Computed values

* cubic PbTiO3 (space group Pm-3m): GGA-PBEsol calculated smallest direct gap 1.561 eV